Simulation summary

* Kr–Rb pair (neutral atoms, isolated), projectile: Rb, target: Kr at rest, energy: lab frame, scattering: classical, potential: repulsive part, state: lowest found: scalar-relativistic r2SCAN (remark: not checked against measurements) nuclear stopping cross section (at 202 eV) 535 eV Å², nuclear stopping cross section (at 606 eV) 915 eV Å², nuclear stopping cross section (at 2020 eV) 1540 eV Å², nuclear stopping cross section (at 6060 eV) 2430 eV Å²
* an extra Al atom in amorphous Ta2O5, charge +3, mean over cells: r²SCAN (remark: a learned potential made the glass) Bader charge of Al (at the transition state of migration) 2.58 e, net spin moment (at the transition state of migration) 0 μB, distance from Al to its nearest atom (at the transition state of migration) 1.71 Å, strain energy of the glass (at the transition state of migration) 6.63 eV
* Cl atom loss from gaseous TaClBr to form TaBr: B2GP-PLYP-D3(BJ)//ωB97X-D3(BJ) (remark: not checked against measurements; includes a large, rough spin-orbit shift; a ground state's spin is unsure; spin-contaminated) bond dissociation energy at 0 K 5.19 eV
* nickel monoaluminide (NiAl) (space group Pm-3m), freestanding 2.23 nm thick membrane with (110) surface orientation, made, 11-layer slab at 300 K, current in the [1-10] direction: RPBE on rescaled r2SCAN geometries (remark: not checked against measurements) ballistic conductance per width 27.1 G₀/nm, ballistic conductance per cross-sectional area 0.925 ×10¹⁵ S/m², ratio to the bulk's ballistic conductance per area 0.928, ratio to the bulk's conductivity (at the same constant relaxation time) 0.826
* gallium nitride (GaN), Ir incorporated on the Ga sublattice, μ_tot(q = +1) = 1 μB, μ_tot(q = 0) = 2 μB: HSE06 transition level above valence band (+1/0) 1.92 eV, transition level below conduction band (+1/0) 1.29 eV
* alpha-phase Al2O3 with a clean exposed (0001) plane, ordered monolayer of the phosphonic acid C18H39O3P (R-PO(OH)2 → RPO3H* + H*, R = octadecyl, H* on a surface anion), 5.11 × 10¹⁴ molecules/cm², 1 per cell: r2SCAN+rVV10 on rev-vdW-DF2 geometries (remark: not checked against measurements; protons moved, so the layer isn't quite the equation's product; includes a rearrangement of the surface) reaction energy per molecule (from the uncoated surface and the gas, negative if favourable) -5.06 eV
* zircon (ZrSiO4), K incorporated on the Zr sublattice: DD-RSH-CAM (remark: this charge state isn't settled) distance from the K atom to its nearest neighbour, O (charge +1) 2.38 Å, displacement of the K atom from the lattice site (charge +1) 0.34 Å, distance from the K atom to its nearest neighbour, O (charge 0) 2.31 Å, displacement of the K atom from the lattice site (charge 0) 0.23 Å, distance from the K atom to its nearest neighbour, O (charge -1) 2.31 Å, displacement of the K atom from the lattice site (charge -1) 0.21 Å
* delta-Pd2Al3 (space group P-3m1): RPBE + Boltzmann transport (remark: the same calculation in r2SCAN missed its lab check) phonon-limited resistivity at 673 K (along a) 15.7 μΩ cm, phonon-limited resistivity at 673 K (along c) 21.4 μΩ cm, phonon-limited resistivity at 673 K (averaged over directions) 17.3 μΩ cm